We ran DD-r²SCAN on N substituting for O in ordered Hf0.5Zr0.5O2 in Pc (O site, CN = 2 Hf + 1 Zr, ⟨d⟩ = 2.11 Å, M = 1 μB (q = 0) and 0 μB (q = -1), metastable geometry for q = -1) (remark: one charge is never the lowest (negative U); such values missed their lab check) and found that its vertical emission energy for radiative capture of an electron by the defect in charge state 0 is 2.34 eV and its vertical photoionization energy for electron emission from charge state -1 is 4.87 eV.

When a pair made of O substituting for P and Be substituting for In in zincblende indium phosphide in F-43m (charge +2, Cs symmetry, local vibrational mode: the 4th highest of 8 found about its light atoms) is calculated with r²SCAN, the harmonic wavenumber is 389 cm⁻¹ and the ω_harm (¹⁶O→¹⁸O at defect O) is 386 cm⁻¹.

When those unreacted O-H bonds that were held in place (5 per cell) around the step O-SiMe3* + SiH2(NEt2)2 → O-SiH2(NEt2)* + SiMe3(NEt2) (earlier: SiMe3(NMe2) binds at O-H and loses NMe2 as HNMe2) on hydroxylated (101) face of α-cristobalite SiO2 with 4.9 OH nm⁻² present as single silanols (1.6 nm² surface cell) is calculated with finite-field PBEsol (remark: not checked against measurements; each bond is taken as a local mode), the total integrated IR intensity of their stretching bands before the step (out-of-plane polarization) is 21 km/mol.

We ran HSE06 on r²SCAN geometries on a Zn atom (bonded to 4 O; to 3 O without the defect; 3.88 Å from the defect) at an O vacancy with one H 2.9 Å away (charge -1; as H on metal; the missing O was bonded to 1 Ga and 2 Zn; the metals nearest to the vacant site are Ga at 1.5 Å, Zn at 1.7 Å, Zn at 1.8 Å, Zn at 2.7 Å and Ga at 3.3 Å) in amorphous InGaZnO_x (In/Ga/Zn molar ratio 1/3/6) (remark: such values missed their lab check; a learned potential made the glass; metals trap two of the electrons, and in HSE06 such forms are almost never as stable as charge +1) and found that its QCC C_Q for Zn-67 is 27.9 MHz.

When rock salt GaN with Li on 12.5% of the cation sites and Si on 25% of the cation sites (stress-free, one quasi-random Ga30Si12Li6N48 cell) is calculated with r²SCAN+rVV10, the mean net Bader charge of Ga is 1.74 e, the mean net Bader charge of Li is 0.88 e, the mean net Bader charge of Si is 3.12 e and the mean net Bader charge of N is -1.98 e.

When hexafluorobutadiene adsorbed on bare GaAs(110) (not dissociated, surface concentration 0.74E14 cm-2) is calculated with RPBE-D3//r²SCAN+rVV10 (remark: the same calculation in r2SCAN+rVV10 missed its lab check), the E_slab+ads − E_slab − E_ads,free is -0.65 eV.

When the transition state of the gas-phase protolysis NbCp(CO)4 + CH3OH → Nb(CH3O)(CO)4 + CpH (on the singlet potential energy surface) is calculated with ωB97X-D3(BJ), the r(Nb–C) for the bond being broken is 2.60 Å, the Mayer bond order for the Nb-C bond being cleaved is 0.86, the r(H–O) for the bond being broken is 1.32 Å, the Mayer bond order for the H-O bond being cleaved is 0.30, the incipient Nb–O bond distance is 2.08 Å and the Mayer bond order (MBO) of the Nb–O bond being formed is 0.50.

When the 13 O atoms (those within 4 Å of the defect) at an O vacancy (charge 0; the missing O was bonded to 1 In and 2 Ga; nearest metals Ga at 1.5 Å, In at 1.5 Å, Ga at 2.5 Å, Ga at 3.3 Å and In at 3.4 Å) in amorphous In-Ga oxide (In:Ga = 1:2) is calculated with r²SCAN (remark: not checked against measurements; a learned potential made the glass), the mean O 1s binding energy shift in the initial-state approximation, relative to the same atoms without the defect is -0.07 eV.

We ran rev-vdW-DF2 on the reaction Al(iPr-amd)(C2H5)2* → Al(C2H5)2* + iPr-amd* on Al-terminated NiAl(100) (iPr-amd: N,N'-diisopropylacetamidinate) and found that its length of the breaking Al-N bond in the transition state is 3.07 Å, its ν‡ (magnitude of the imaginary frequency, fixed slab) is 95 cm⁻¹, its q_Bader(ads) at the TS is -3.02 e and its zero-point energy correction to the forward activation energy is -0.04 eV.

We ran PBEsol on r²SCAN+rVV10 geometries on ferroelectric t-PbTiO3(001) (P4mm) between (001)-oriented gold plates with no voltage across them (PbO-terminated film of 17 cation planes between fcc Au electrodes strained to fit it, abrupt single-domain) (remark: the same calculation in HSE06 missed its lab check; the electrode is strained by up to 5.7%) and found that its electron SBH at the interface on the tail side of the polarization vector is 1.31 eV, its electron SBH at the interface on the head side of the polarization vector is 0.31 eV, its hole barrier Φh at the interface with negative bound polarization charge is 0.32 eV and its p-type Schottky barrier with polarisation pointing towards the interface is 1.32 eV.

We ran r²SCAN on a pair made of a substitutional N atom and a substitutional Bi atom in diamond cubic silicon in Fd-3m (minimum-energy configuration at every charge state) and found that its lowest eigenvalue of the elastic dipole tensor in charge state 0 (positive for lattice expansion) is -11.8 eV, its intermediate eigenvalue of the elastic dipole tensor in charge state 0 (positive for lattice expansion) is -11.8 eV and its largest principal value of the elastic dipole tensor in charge state 0 (positive for lattice expansion) is 8.9 eV.

We ran r²SCAN+rVV10 on the band of the antisymmetric deformation of CH3 bonded to S (2 modes per cell) at the reacting site after the step OH* + MeSO3H → O3SMe* + H2O on hydroxylated monoclinic HfO2(-111) with terminal and bridging OH densities of 2.3 and 2.3 nm⁻² respectively (1.3 nm² surface cell) (remark: such values missed their lab check in r2SCAN+rVV10; the product may have lower forms) and found that its lowest harmonic normal-mode frequency within the band is 1442 cm⁻¹ and its upper end of the band's harmonic frequency range is 1448 cm⁻¹.

We ran r²SCAN+rVV10 on the reaction Ga-O + H2 → Ga-H + H-O of one molecule with one Ga-O bond in Ga2O3 in non-crystalline form (before reaction, molecule adjacent to a single bond of length 1.79 Å selected for low TS energy, target Ga bound to 4 O, departing O bound to 2 Ga with a bond angle of 103°) (remark: a learned potential made the glass; other bonds change too) and found that its leaving-group distance d(Ga–O_lg) at the attacked Ga is 2.07 Å, its separation between the Ga under attack and the incoming molecule's attacking H is 2.81 Å, its attacking hydrogen–transferred hydrogen separation is 0.75 Å and its distance between the leaving-group oxygen and the transferring hydrogen is 2.79 Å.

We ran r²SCAN ΔSCF on r²SCAN+rVV10 geometries on a surface Al atom (bonded to 4 O, and to Cl of the adsorbate; 1.0 Å below the adsorbate-free surface's top heavy atom) beside intact adsorbed ZrCl4 on bare a-Al2O3 surface (adsorbate coverage of 0.90 per nm²) (remark: its lab check passed, but had no case like this; one small patch, and a learned potential made the glass; its calibration, in a metal, may not carry over; at best metastable, as a reacted form is lower) and found that its EB(Al 2p3/2) (adsorbate-free surface E_vac = 0, calibrated to one experimental line) is 80.54 eV.

We ran r²SCAN+rVV10 on the band of the bend of GeH bonded to three Si (2 modes per cell) at the reacting site before the step O-H* + SiMe3(NMe2) → O-SiMe3* + HNMe2 on Si0.5Ge0.5(100) bearing OH at the Si end and H at the Ge end of each dimer, zigzagging along the dimer row (1.2 nm² surface cell) (remark: one random arrangement of the alloy) and found that its lowest harmonic normal-mode frequency within the band is 548 cm⁻¹ and its upper end of the band's harmonic frequency range is 573 cm⁻¹.

When Pca2₁ HfO2 with Y on 6.25% and V on 6.25% of the cation sites (stress-free, one Hf28Y2V2O64 SQS, monodomain, 1 = long axis, 3 = polarization direction with fluorite as the nonpolar reference) is calculated with DFT-LDA (remark: not checked against measurements; functionals disagree widely), the piezoelectric modulus d33 is -5.6 pm/V and the piezoelectric strain coefficient d33,f of a laterally clamped film, along c is -7.33 pm/V.

When HN(CH3)2(ads) → N(CH3)2(ads) + H(ads) on CoSi2(110) with mixed Co/Si termination is calculated with r²SCAN+rVV10//rev-vdW-DF2 (remark: not checked against measurements), the energy of reaction with all species adsorbed separately is -0.41 eV.

We ran r²SCAN+rVV10 on the band of the skeletal bend at CH bonded to two C and Pt (mixed with the skeletal bend at C bonded to three C; the higher in wavenumber of 2 such; one mode per cell) at the reacting site after the step Pt(MeCp)Me3 → Pt(MeCp)Me2* + Me* on uncovered (111) face of iridium (1.0 nm² surface cell) (remark: not checked against measurements; other bonds also changed, which the equation doesn't show; the product may have lower forms) and found that its IR intensity per cell with the field normal to the surface is 0.8 km/mol.

We ran r²SCAN+rVV10 on the reaction O-H* + SnMe(NMe2)3 → O-Sn(NMe2)3* + CH4 (first ligand exchange) on hydroxylated rutile SnO2(110) with 4.7 terminal and 4.7 bridging OH groups per nm² (1.29 nm² supercell) (remark: charge probably enters the slab's conduction band, so it's sensitive to the k-mesh and method; sensitive to the slab's thickness) and found that its zero-point energy correction to the activation energy from the adsorbed state is -0.13 eV and its ZPE correction to the adsorption energy of the unreacted adsorbed state is 0.01 eV.

We ran GGA-PBEsol on diffusion of the Si self-interstitial along the coincidence interface of C54 TiSi2(001) with N-terminated TiN(111) (TiN strained -3.1% and -3.6% to fit a 7:19 ratio of surface cells at 4.2° rotation, in the setting with a shortest and c longest) (remark: the same calculation in r2SCAN missed its lab check; an idealized interface) and found that its migration energy barrier in the [110] direction is 1.19 eV, its in-plane migration barrier perpendicular to [110] is 1.19 eV, its lowest activation energy for migration along the boundary minus that in the bulk is 1.09 eV and its migration barrier in the easiest direction minus the bulk's, plus the segregation energy is -1.06 eV.

When 2H-MoTe2:Se (P63/mmc, [Se] = 2.6×10²⁰ cm⁻³, 1% of Te sites) (ordered uncharged dopants in a bulk layered crystal, r2SCAN+rVV10-optimized lattice of the undoped material, spin-orbit effects ignored) is calculated with LAK on r²SCAN+rVV10 geometries (remark: not checked against measurements), the dopant-induced VB edge shift (host-core reference) is 0.003 eV, the valence-band-edge spectral weight after doping is 100 %, the Se contribution to the valence band maximum is 0.3 %, the conduction-band shift ΔEc relative to the undoped crystal, aligned at the host cores is 0.004 eV, the Bloch character retained by the conduction band edge is 100 % and the CBM weight on Se is 0.2 %.

We ran HSE on a vacant Be site in wurtzite beryllium oxide in P6_3mc (net magnetization 2 μB (q = 0), 1 μB (q = -1)) (remark: such values missed their lab check) and found that its luminescence band width at 0 K for capture of an electron by the defect with charge 0 is 0.65 eV.

We ran binary-encounter-Bethe (BEB) theory on G0W0 levels//ωB97X-D3(BJ) on gaseous ZrCp2Me2 (name: bis(cyclopentadienyl)dimethylzirconium) (remark: not checked against measurements) and found that its kiz (Maxwellian, Te = 2 eV) is 1.6e-15 m³/s, its kiz (Maxwellian, Te = 3 eV) is 1.1e-14 m³/s, its kiz (Maxwellian, Te = 5 eV) is 6e-14 m³/s and its kiz (Maxwellian, Te = 10 eV) is 2.8e-13 m³/s.

When a Ga atom (bonded to 4 O; 2.95 Å from the defect) at interstitial H (charge +1; as a hydroxyl; nearest metals Ga at 2.3 Å, Zn at 2.3 Å, Ga at 2.7 Å, Ga at 3.0 Å and Ga at 3.6 Å) in a-Ga-Zn-O (cation ratio Ga:Zn = 5:1) is calculated with HSE06 on r²SCAN geometries (remark: such values missed their lab check; a learned potential made the glass), the ⁷¹Ga QCC (C_Q) is 22.9 MHz.